Calculated properties

Crystal  Symmetry  Theory  Second-order elastic constant C44 [GPa]  Voigt-Reuss-Hill Poisson ratio ν_VRH  Longitudinal wave velocity of the polycrystalline aggregate [km/s]  Transverse wave speed cT in a polycrystalline solid [km/s]  Debye characteristic temperature from elastic data [K]
trigonal BaZn2As2  P-3m1  BEEF-vdW  19.80  0.262  3.860  2.193  247.6